Crystal  Space group  Case  Method  Remark  Surface energy γ [J/m²]  lab value
GaAl2Sb2As(100) slab  Imm2  6.4 Å slab  r2SCAN  -  0.68  -
ScAlN2(11-20) slab  P3m1  6.7 Å slab  vdW-DF-C09  doubtful: it includes the strain energy of another functional's geometry  1.89  -
CdZnO2(110) slab  P4/mmm  9.1 Å slab  PBEsol  -  0.50  -
Th2Al(101) slab  I4/mcm  4.5 Å slab  r²SCAN+SOC  doubtful: it includes the strain energy of another functional's geometry  1.33  -
NiCu5(010) slab  C2/m  11.3 Å slab  EAM (force field)  -  2.29  -
Mn3Ga(0001) slab  P63/mmc  4.0 Å slab  SevenNet-0 (machine-learned potential)  -  1.71  -
ZrN  P63/mmc  (10-10) surface, 8.2 Å film  PBEsol  -  1.77  -
YScAlN3  P3m1  (11-20) surface, 9.5 Å film  PET-OMAD-S (machine-learned potential)  -  2.05  -
2H-ScCuO2(11-20) slab  -  8.0 Å slab  rigid-ion Morse (force field)  -  1.17  -
GaBAsSb  R3m  (11-20) surface, 5.8 Å film  PBEsol  -  0.85  -
AuAl(100) slab  P21/m  6.4 Å slab  PBE  -  1.02  -
AuSn2(100) slab  Pbca  6.9 Å slab  r2SCAN  -  0.63  -
CsCrS2(11-20) slab  R-3m  7.3 Å slab  r2SCAN  -  0.40  -
Pb3C2Ge(11-20) slab  P3m1  7.8 Å slab  PBEsol  -  0.62  -
WIrO4(001) slab  P21/c  5.2 Å slab  PBE  -  0.52  -
PbWS4(001) slab  I41/a  15.5 Å slab  LDA  doubtful: it includes the strain energy of another functional's geometry  0.28  -
Mg2CdO3  P-3m1  (10-10) surface, 10.6 Å film  revPBE  doubtful: it includes the strain energy of another functional's geometry  2.19  -
TiTaSi4  C2/m  (110) surface, 6.8 Å film  PET-MAD-S 1.6 (machine-learned potential)  -  2.17  -
BaH2  Pnma  (010) surface, 4.1 Å film  PBEsol  -  0.46  -
white tin (Sn)  -  (110) slab, 8.2 Å slab  PBEsol  -  0.66  Sn (I41/amd): mean surface energy 0.68 J/m² (solid at melting point)
Ga2NP(11-20) slab  P3m1  7.1 Å slab  PBEsol  doubtful: it includes the strain energy of another functional's geometry  0.47  -
rhombohedral Sb  R-3m  (0001) surface, 7.4 Å film  PBE  -  0.15  -
AlTaO4(100) slab  C2/m  11.6 Å slab  MACE-MPA-0+D3(BJ) (machine-learned potential)  -  1.60  -
InGaSb2(11-20) slab  P3m1  4.5 Å slab  PET-MAD-S 1.6 (machine-learned potential)  -  0.38  -